First-principles data

Compound & Space group & System & Functional & Remark & Result \\
\hline
BeGeSb2 & I-42d & interstitial C & r2SCAN+rVV10, against HSE06's band edges & - & defect's donor level, below the conduction-band bottom 0.40 eV; defect's acceptor level, above the valence-band top 0.11 eV; defect's deepest level, from the nearer band edge 0.11 eV \\
GeAs4Se7 & P-3m1 & Ir on Ge's site & a hydrogen-like model (on r2SCAN+rVV10's band mass) & a hydrogen-like estimate & defect's donor level, below the conduction-band bottom 0.00 eV; defect's deepest level, from the nearer band edge 0.00 eV \\
zircon-type scandium vanadate & - & Mg dopant on a Sc site (Mg$_\text{Sc}$) & r2SCAN, against HSE06's band edges & - & defect's donor level, below the conduction-band bottom 3.26 eV; defect's acceptor level, above the valence-band top 0.90 eV; defect's deepest level, from the nearer band edge 0.90 eV; peak of the defect's emission 2.80 eV; defect's classical barrier to capture 2.95 eV \\
orthorhombic calcium titanate & Pnma, #62 & vanadium dopant on a Ti site & r2SCAN, against HSE06's band edges & - & defect's donor level, below the conduction-band bottom 1.24 eV; defect's acceptor level, above the valence-band top 3.08 eV; defect's deepest level, from the nearer band edge 1.24 eV \\
Ag3NSeO3 & R3c & interstitial Ag & a hydrogen-like model (on r2SCAN's band mass) & a hydrogen-like estimate & defect's donor level, below the conduction-band bottom 0.08 eV; defect's deepest level, from the nearer band edge 0.08 eV \\
Be2Sn2AsP3 & C2 & interstitial Cu & a hydrogen-like model (on r2SCAN's band mass) & a hydrogen-like estimate & defect's donor level, below the conduction-band bottom 0.03 eV; defect's deepest level, from the nearer band edge 0.03 eV \\
GaAl$_7$O$_{12}$ & R$\bar{3}$, #148 & Cr dopant on a Ga site (CrGa) & r2SCAN, against HSE06's band edges & - & defect's donor level, below the conduction-band bottom 5.44 eV; defect's acceptor level, above the valence-band top 6.31 eV; defect's deepest level, from the nearer band edge 1.96 eV \\
tungsten diselenide & P6$_3$/mmc, #194 & Zn at an interstitial site (Zn$_\text{i}$) & r2SCAN+rVV10, against HSE06's band edges & relaxed again to a volume 9% larger than its try's & defect's donor level, below the conduction-band bottom 0.71 eV; defect's deepest level, from the nearer band edge 0.71 eV \\